DFT results

LiH3As2O7 (space group C2/m) | DFT-r2SCAN | effective mass of electrons: 0.56 m_e
Sr6Au5As (space group Immm) | DFT-r2SCAN | CIELAB lightness L*: 73 | colour parameter a*: -4 | yellowness (b*): 14 | chroma (C*_ab): 14